Within r²SCAN, an atomically thin sheet of In₅GaTe₆ (remark: doubtful: the cell and its end members may not have kept one structure) is found to have an energy of mixing from GaTe and InTe as such sheets of 6.607 meV/atom.